First-principles data

LDA run on NbMo2Al (space group #123) finished: D(E) averaged from about 0.2 eV below to about 0.2 eV above E_F = 0.863 states/eV per atom, mean magnitude of the group velocity on the Fermi surface = 3.687 10⁵ m/s
RPBE run on IrAl3 (space group #194), -4.5% isotropic strain within the (0001) plane finished: D(E) averaged from about 0.2 eV below to about 0.2 eV above E_F = 0.235 states/eV per atom, strain energy E_s = 91.14 meV/atom, half-trace of the in-plane stress tensor (compression negative) = -22.53 GPa